formula, symmetry, method, specific heat at constant volume at 298 K [J/(g K)]
Ag2HgS4Si, I-42m, DFT-r2SCAN, 0.313
La2S5Th, Pnma, DFT-r2SCAN, 0.278
SrI2, Pnma, r2SCAN+rVV10, 0.216
BaS2Zn, Pnma, r2SCAN+rVV10, 0.350